Crystal	Symmetry	System	Method	Result
Pt₃S₂Se₂Te₂	Cm, #8	neutral Te vacancy defect (site 2 of 2), simulation box of 36 atoms	HSE06+D3(BJ)	density of states within about 0.4 eV of the Fermi level 0.200 states/eV per atom
Pt₄Zr₃Si₄	C2/m, #12	-	AM05	density of states within about 0.4 eV of the Fermi level 0.348 states/eV per atom
hP12-tungsten diboride	P6₃/mmc, #194	-	HSE06	density of states within about 0.4 eV of the Fermi level 0.212 states/eV per atom
Hf3Cu2Zn3	P-62m	Fe substituting for Cu, 1 in 6	HSE06	density of states within about 0.4 eV of the Fermi level 0.550 states/eV per atom
Ti₃Nb₂HfC₆	C2/m, #12	Cl substitutional on C (site 2 of 2), 1 out of 18	HSE06	density of states within about 0.4 eV of the Fermi level 0.209 states/eV per atom
Ga₄N₃As	Pmn2₁, #31	neutral N vacancy defect (site 2 of 3), simulation box of 32 atoms	LDA	density of states within about 0.4 eV of the Fermi level 0.141 states/eV per atom
CuAgNiCo₅	P2, #3	neutral Ni vacancy defect, simulation box of 32 atoms	r2SCAN+rVV10	density of states within about 0.4 eV of the Fermi level 0.808 states/eV per atom; spin polarisation near the Fermi level -67.13 %; net spin moment of the cell 40.54 μB; largest spin moment on one atom 2.073 μB
AuFe₂Hf₅	I4/mcm, #140	Nb substitutional on Hf (14-fold site), 1 out of 20	GAM	density of states within about 0.4 eV of the Fermi level 0.992 states/eV per atom